Calculated properties

Calculations on tricarbonyl(2,3-dimethylbutadiene)ruthenium adsorbed on a full inhibitor layer of butanethiol (bound by BuSH → C4H9S* + ½ H2; 5.7 per nm²), less one molecule per cell, on clean Ru(0001) (1.57 nm² periodic slab model) with r2SCAN+rVV10 yield a d_min(H_molecule–H_inhibitor) of 2.19 angstrom and a precursor Ru height relative to the top of the undisturbed layer (highest heavy atom) of 2.0 angstrom.